Simulation summary

Within r²SCAN-D4/SMD//B3LYP-D4, Si–C bond cleavage by aqueous F⁻ in the low-k organosilicate cluster model Si(OH)<sub>2</sub>F-CH<sub>3</sub> (associative pathway, 3 additional explicit waters, etchant concentration 1 mol/L) (remark: this method missed its lab check) is found to have a ΔG(separated reactants → reactant complex) at 25 °C of 6.7 kJ mol⁻¹, a Gibbs free energy of the first transition state (Si-F bond formation) relative to the separated reactants at 25 °C of 31.9 kJ mol⁻¹, a Gibbs free energy change for forming the intermediate adduct from the separated reactants at 25 °C of 19.5 kJ mol⁻¹, a ΔG‡ of TS2 for Si–C cleavage with 2 H transfers at 25 °C, measured from the separated reactants of 151.7 kJ mol⁻¹ and a G(product complex) − G(separated reactants) at 25 °C of -86.5 kJ mol⁻¹.
the aqueous GeF<sub>3</sub>-SiH<sub>3</sub> + HF reaction (Ge–Si cleavage, SiGe cluster model) (associative pathway, 3 additional explicit waters, etchant concentration 1 mol/L) was studied in PBE0-D3(BJ)/SMD//B3LYP-D4 (remark: this method missed its lab check), where its ΔG(separated reactants → reactant complex) at 25 °C equals 22.2 kJ mol⁻¹, its activation free energy ΔG‡ from the isolated reactants to TS1 at 25 °C (H transfer with formation of the Ge-F bond) equals 23.3 kJ mol⁻¹, its Gibbs free energy change for forming the intermediate adduct from the separated reactants at 25 °C equals 10.7 kJ mol⁻¹, its Gibbs energy of the second transition state relative to the separated reactants (Ge-O forms, Ge-Si breaks and H transfer, 25 °C) equals 180.3 kJ/mol and its G(product complex) − G(separated reactants) at 25 °C equals 2.8 kJ mol⁻¹.
Within r²SCAN-D4/SMD//B3LYP-D4, the cleavage of the Si–O bond by aqueous HF<sub>2</sub>⁻ in the Si(OH)<sub>2</sub>F-OSi(OH)<sub>3</sub> cluster model of SiO<sub>2</sub> (associative pathway, 3 additional explicit waters, etchant concentration 1 mol/L) (remark: this method missed its lab check) is found to have a ΔG(separated reactants → reactant complex) at 25 °C of -23.5 kJ mol⁻¹, an activation free energy ΔG‡ from the isolated reactants to TS1 at 25 °C (H transfer with formation of the Si-F bond) of 4.3 kJ mol⁻¹, a relative free energy ΔG of the adduct IM1 at 25 °C (separated reactants taken as zero) of -11.8 kJ mol⁻¹, a G<sub>rel</sub> of intermediate 2 (adduct, 25 °C, reference: reactants at infinite separation) of 10.4 kJ mol⁻¹, a Gibbs free energy change from the isolated reactants to transition state 3 (silicon–oxygen bond scission) at 25 °C of 23.0 kJ mol⁻¹ and a G(product complex) − G(separated reactants) at 25 °C of -22.7 kJ mol⁻¹.
Within ωB97M-V/C-PCM//B3LYP-D4, the acidic hydrolysis of the SiC or SiCO cluster model Si(OH)<sub>3</sub>-CH<sub>2</sub>SiH<sub>3</sub> at its Si–C bond by H<sub>3</sub>O⁺ in the aqueous phase (no further explicit waters, etchant at 1 mol/L, direct path with no adduct) (remark: this method missed its lab check; with so few waters the separated reactants lie too high, so the etchant seems too reactive) is found to have a ΔG(separated reactants → reactant complex) at 25 °C of -13.9 kJ mol⁻¹, a G(TS1) − G(separated reactants) for H transfer at 25 °C of 102.6 kJ mol⁻¹, a G(intermediate) − G(separated reactants) with the bond still intact at 25 °C of 61.2 kJ mol⁻¹, a Gibbs energy of the second transition state relative to the separated reactants (Si-O forms and Si-C breaks, 25 °C) of 67.6 kJ/mol and a G(product complex) − G(separated reactants) at 25 °C of -41.2 kJ mol⁻¹.
the aqueous oxidation of the Ge-H bond of GeH3-H by peracetic acid (3 further explicit waters, etchant at 1 mol/L, one-step oxidation) was studied in LC-ωPBE-D3(BJ)/SMD//B3LYP-D4 (remark: this method missed its lab check), where its ΔG(separated reactants → reactant complex) at 25 °C equals 20.3 kJ mol⁻¹, its ΔG(separated reactants → TS, 25 °C) for concerted formation of Ge–O and H–O and cleavage of Ge–H and O–O equals 156.6 kJ mol⁻¹ and its G(product complex) − G(separated reactants) at 25 °C equals -342.5 kJ mol⁻¹.
Within ωB97M-V/C-PCM//B3LYP-D4, the aqueous VO(OH)<sub>2</sub>-OVO(OH)<sub>2</sub> + HF reaction (V–O cleavage, V<sub>2</sub>O<sub>5</sub> cluster model) (3 additional explicit water molecules, 1 M etchant, pathway in which the metal first binds the incoming group) (remark: this method missed its lab check; includes the metal's uptake of water; the metal may hold too few waters; forms with a further bridge, which can be much lower, were left out) is found to have a ΔG(separated reactants → reactant complex) at 25 °C of 40.7 kJ mol⁻¹, a Gibbs free energy of the first transition state (V-F bond formation) relative to the separated reactants at 25 °C of 40.7 kJ mol⁻¹, a ΔG(INT) relative to isolated reactants (bond unbroken, new metal-bound group other than H₂O, T = 25 °C) of 6.7 kJ mol⁻¹, a ΔG‡(TS2) with respect to the separated reactants for V–O bond scission at 25 °C of 73.7 kJ mol⁻¹ and a G(product complex) − G(separated reactants) at 25 °C of 48.7 kJ mol⁻¹.
Within ωB97M-V/C-PCM//B3LYP-D4, the aqueous cleavage of the Si-O bond of Si(OH)F2-OSiH3 (a cluster model of SiO2) by H3PO4 (3 further explicit waters, etchant at 1 mol/L, associative path) (remark: this method missed its lab check) is found to have a ΔG(separated reactants → reactant complex) at 25 °C of 11.3 kJ mol⁻¹, a Gibbs free energy of the first transition state (Si-O bond formation) relative to the separated reactants at 25 °C of 33.6 kJ mol⁻¹, a relative free energy ΔG of the adduct IM1 at 25 °C (separated reactants taken as zero) of 31.9 kJ mol⁻¹, a G<sub>rel</sub> of intermediate 2 (adduct, 25 °C, reference: reactants at infinite separation) of 51.8 kJ mol⁻¹, a Gibbs free energy change from the isolated reactants to transition state 3 (silicon–oxygen bond scission) at 25 °C of 52.4 kJ mol⁻¹ and a G(product complex) − G(separated reactants) at 25 °C of 54.3 kJ mol⁻¹.
Within PBE0-D3(BJ)/SMD//B3LYP-D4, Si-O bond breaking by HF + H<sub>3</sub>O⁺ (aqueous, SiO_xN_y cluster model Si(NHSiH<sub>3</sub>)(OSiH<sub>3</sub>)(OH)-OSiH<sub>3</sub>) (3 additional explicit water molecules, 1 M preassociated etchant, associative pathway) (remark: this method missed its lab check) is found to have a ΔG(separated reactants → reactant complex) at 25 °C of 13.7 kJ mol⁻¹, an activation free energy ΔG‡ from the isolated reactants to TS1 at 25 °C (H transfer with formation of the Si-F bond) of 36.8 kJ mol⁻¹, a Gibbs free energy change for forming the intermediate adduct from the separated reactants at 25 °C of -2.0 kJ mol⁻¹, a ΔG<sub>TS2</sub> (Si-O breaking + H transfer, T = 25 °C, relative to the free reactants) of 41.4 kJ mol⁻¹ and a G(product complex) − G(separated reactants) at 25 °C of 12.6 kJ mol⁻¹.
bond-breaking attack by aqueous HF, with H<sub>3</sub>PO<sub>4</sub> present, on the Si–O bond of the low-k SiOCH model cluster Si(OSiH<sub>3</sub>)<sub>2</sub>(CH<sub>3</sub>)–OSiH<sub>3</sub> (3 additional explicit water molecules, 1 M preassociated etchant, associative pathway) was studied in ωB97M-V/SMD//B3LYP-D4 (remark: this method missed its lab check), where its ΔG(separated reactants → reactant complex) at 25 °C equals 31.7 kJ mol⁻¹, its activation free energy ΔG‡ from the isolated reactants to TS1 at 25 °C (H transfer with formation of the Si-F bond) equals 74.4 kJ mol⁻¹, its relative free energy ΔG of the adduct IM1 at 25 °C (separated reactants taken as zero) equals 66.6 kJ mol⁻¹, its G<sub>rel</sub> of intermediate 2 (adduct, 25 °C, reference: reactants at infinite separation) equals 51.3 kJ mol⁻¹, its Gibbs free energy change from the isolated reactants to transition state 3 (silicon–oxygen bond scission) at 25 °C equals 52.6 kJ mol⁻¹ and its G(product complex) − G(separated reactants) at 25 °C equals 22.7 kJ mol⁻¹.
the cleavage of the Ge–Si bond by aqueous OH⁻ in the Ge(SiH<sub>3</sub>)<sub>3</sub>-SiH<sub>3</sub> cluster model of SiGe (direct mechanism with no adduct intermediate, 3 additional explicit waters, etchant concentration 1 mol/L) was studied in r²SCAN-D4/SMD//B3LYP-D4 (remark: this method missed its lab check), where its ΔG(separated reactants → reactant complex) at 25 °C equals 31.9 kJ mol⁻¹, its Gibbs free energy change from the separated reactants to the bond-cleaved intermediate bearing a new group on the central atom at 25 °C equals 123.7 kJ mol⁻¹, its TS2 free energy referenced to the free reactants (H-transfer step, T = 25 °C) equals 119.8 kJ mol⁻¹ and its G(product complex) − G(separated reactants) at 25 °C equals 41.3 kJ mol⁻¹.
Within LC-ωPBE-D3(BJ)/SMD//B3LYP-D4, Si–N hydrolysis (cluster: Si(CH<sub>3</sub>)<sub>2</sub>(NH<sub>2</sub>)-NHSiH<sub>3</sub>, model for: SiCN, reagent and solvent: water) (adduct-free direct route in pure H₂O, 3 explicit waters in addition to the reactants) (remark: this method missed its lab check) is found to have a ΔG(separated reactants → reactant complex) at 25 °C of 15.3 kJ mol⁻¹, a G(TS) − G(separated reactants) at 25 °C for forming Si-O, breaking Si-N and transferring H of 116.6 kJ mol⁻¹ and a G(product complex) − G(separated reactants) at 25 °C of -13.7 kJ mol⁻¹.
the aqueous Si(OSiH<sub>3</sub>)<sub>2</sub>(OH)-OSiH<sub>3</sub> + HCl reaction (Si–O cleavage, SiO<sub>2</sub> cluster model) (direct reaction with 1 M pre-associated etchant without forming an adduct, 3 extra explicit solvent waters) was studied in ωB97M-V/SMD//B3LYP-D4 (remark: this method missed its lab check), where its ΔG(separated reactants → reactant complex) at 25 °C equals 21.8 kJ mol⁻¹, its relative Gibbs energy of the TS at 25 °C (Si-Cl formation, Si-O cleavage and 2 H transfers, separated reactants = 0) equals 87.1 kJ mol⁻¹ and its G(product complex) − G(separated reactants) at 25 °C equals 61.8 kJ mol⁻¹.